Simulation summary

r2SCAN+rVV10 on rev-vdW-DF2 geometries run on hydroxylated α-Al2O3(0001), with 15.3 bridging OH per nm², ordered monolayer of the aminosilane C15H35NSi (O-H* + R-SiMe2(NMe2) → O-SiMe2R* + HNMe2, R = undecyl), 2.04 molecules per nm², 2 per cell (remark: not checked against measurements) finished: per-molecule reaction energy ΔEr (from the uncoated surface and gaseous reactant, ΔEr < 0 favorable) = -1.03 eV
rev-vdW-DF2 run on bare Cu(111), ordered monolayer of the alkyne C6H10 (R-C≡CH → RCC* + ½ H2, R = butyl), 4.55 molecules per nm², 1 per cell (remark: not checked against measurements) finished: per-molecule reaction energy ΔEr (from the uncoated surface and gaseous reactant, ΔEr < 0 favorable) = -0.92 eV, reaction energy per unit area relative to the uncoated surface and gas-phase molecules (negative = favorable) = -4.2 eV/nm², φ (uncoated substrate) = 5.06 eV
BEEF-vdW on rev-vdW-DF2 geometries run on bare (111) surface of Cu₂O, ordered monolayer of the phosphonic acid C11H26NO3P (R-PO(OH)2 → RPO3H* + H*, R = 11-aminoundecyl, H* on a surface anion), grafting density 3.23 molecules/nm², 1 per simulation cell (remark: not checked against measurements; a non-stoichiometric surface may be more stable; includes a rearrangement of the surface) finished: per-molecule reaction energy ΔEr (from the uncoated surface and gaseous reactant, ΔEr < 0 favorable) = -2.79 eV
r2SCAN+rVV10 on rev-vdW-DF2 geometries run on clean molybdenum (110) surface, ordered monolayer of the alkyne C14H26 (R-C≡CH → RCC* + ½ H2, R = dodecyl), grafting density 4.09 molecules/nm², 2 per simulation cell (remark: not checked against measurements) finished: per-molecule reaction energy ΔEr (from the uncoated surface and gaseous reactant, ΔEr < 0 favorable) = -4.56 eV, φ (uncoated substrate) = 4.77 eV
BEEF-vdW on rev-vdW-DF2 geometries run on H-capped Si(111) (every first-layer Si bearing a single H), ordered monolayer of the alkene C8H8 (Si-H* + R-CH=CH2 → Si-CH2CH2R*, R = phenyl), grafting density 3.91 molecules/nm², 2 per simulation cell (remark: not checked against measurements) finished: per-molecule reaction energy ΔEr (from the uncoated surface and gaseous reactant, ΔEr < 0 favorable) = -1.43 eV
BEEF-vdW on rev-vdW-DF2 geometries run on bare Ru(0001), ordered monolayer of the thiol C11H25NS (R-SH → RS* + ½ H2, R = 11-aminoundecyl), 3.97 molecules per nm², 1 per cell (remark: not checked against measurements) finished: per-molecule reaction energy ΔEr (from the uncoated surface and gaseous reactant, ΔEr < 0 favorable) = -2.55 eV, φ (uncoated substrate) = 5.23 eV
BEEF-vdW on rev-vdW-DF2 geometries run on α-cristobalite SiO₂(101) with 4.9 Q³ silanols per nm², ordered monolayer of the aminosilane C14H16F17NSi (O-H* + R-SiMe2(NMe2) → O-SiMe2R* + HNMe2, R = 1H,1H,2H,2H-perfluorodecyl), grafting density 2.45 molecules/nm², 2 per simulation cell (remark: not checked against measurements) finished: per-molecule reaction energy ΔEr (from the uncoated surface and gaseous reactant, ΔEr < 0 favorable) = -1.63 eV
r2SCAN+rVV10 on rev-vdW-DF2 geometries run on clean tungsten (110) surface, ordered monolayer of the carboxylic acid C12H24O3 (R-COOH → RCOO* + ½ H2, R = 11-hydroxyundecyl), grafting density 4.04 molecules/nm², 2 per simulation cell (remark: not checked against measurements) finished: per-molecule reaction energy ΔEr (from the uncoated surface and gaseous reactant, ΔEr < 0 favorable) = -3.21 eV, φ (uncoated substrate) = 5.01 eV
r2SCAN+rVV10 on rev-vdW-DF2 geometries run on pristine (001) facet of monoclinic-phase WO₃, ordered monolayer of the thiol C6H5F9S (R-SH → RS* + H*, R = 1H,1H,2H,2H-perfluorohexyl, H* on a surface anion), grafting density 1.84 molecules/nm², 1 per simulation cell (remark: not checked against measurements; protons moved, so the layer isn't quite the equation's product) finished: per-molecule reaction energy ΔEr (from the uncoated surface and gaseous reactant, ΔEr < 0 favorable) = -1.45 eV
BEEF-vdW on rev-vdW-DF2 geometries run on β-Si₃N₄(0001) surface with 6.0 OH/nm² and 6.0 NH/nm², ordered monolayer of the silanetriol C8H20O3Si (O-H* + R-Si(OH)3 → O-Si(OH)2R* + H2O, R = octyl), grafting density 2 molecules/nm², 1 per simulation cell (remark: not checked against measurements; the silanes aren't cross-linked) finished: per-molecule reaction energy ΔEr (from the uncoated surface and gaseous reactant, ΔEr < 0 favorable) = -1.04 eV
optB88-vdW on rev-vdW-DF2 geometries run on pristine (-111) facet of monoclinic-phase HfO₂, ordered monolayer of the alcohol C18H38O (R-OH → RO* + H*, R = octadecyl, H* on a surface anion), grafting density 4.58 molecules/nm², 2 per simulation cell (remark: not checked against measurements; protons moved, so the layer isn't quite the equation's product) finished: per-molecule reaction energy ΔEr (from the uncoated surface and gaseous reactant, ΔEr < 0 favorable) = -3.46 eV
optB88-vdW on rev-vdW-DF2 geometries run on TiO₂(101) (anatase, clean surface), ordered monolayer of the alcohol C4H10O (R-OH → RO* + H*, R = butyl, H* on a surface anion), grafting density 2.58 molecules/nm², 1 per simulation cell (remark: not checked against measurements; protons moved, so the layer isn't quite the equation's product) finished: per-molecule reaction energy ΔEr (from the uncoated surface and gaseous reactant, ΔEr < 0 favorable) = -1.45 eV
r2SCAN+rVV10 on rev-vdW-DF2 geometries run on bare Co(0001), ordered monolayer of the thiol C2H6S (R-SH → RS* + ½ H2, R = ethyl), 4.76 molecules per nm², 1 per cell (remark: not checked against measurements) finished: per-molecule reaction energy ΔEr (from the uncoated surface and gaseous reactant, ΔEr < 0 favorable) = -1.81 eV, φ (uncoated substrate) = 5.11 eV
rev-vdW-DF2 run on clean silver (111) surface, ordered monolayer of the carboxylic acid C5H10O2 (R-COOH → RCOO* + ½ H2, R = butyl), grafting density 3.97 molecules/nm², 2 per simulation cell (remark: not checked against measurements) finished: per-molecule reaction energy ΔEr (from the uncoated surface and gaseous reactant, ΔEr < 0 favorable) = -0.56 eV, reaction energy per unit area relative to the uncoated surface and gas-phase molecules (negative = favorable) = -2.2 eV/nm², φ (uncoated substrate) = 4.80 eV
optB88-vdW on rev-vdW-DF2 geometries run on bare Au(111), ordered monolayer of the carboxylic acid C19H38O2 (R-COOH → RCOO* + ½ H2, R = octadecyl), 5.49 molecules per nm², 2 per cell (remark: not checked against measurements; without the herringbone reconstruction) finished: per-molecule reaction energy ΔEr (from the uncoated surface and gaseous reactant, ΔEr < 0 favorable) = -1.97 eV
BEEF-vdW on rev-vdW-DF2 geometries run on bare TiN(100), ordered monolayer of the thiol C8H18S (R-SH → RS* + ½ H2, R = octyl), 3.74 molecules per nm², 1 per cell (remark: not checked against measurements) finished: per-molecule reaction energy ΔEr (from the uncoated surface and gaseous reactant, ΔEr < 0 favorable) = -1.41 eV, φ (uncoated substrate) = 3.15 eV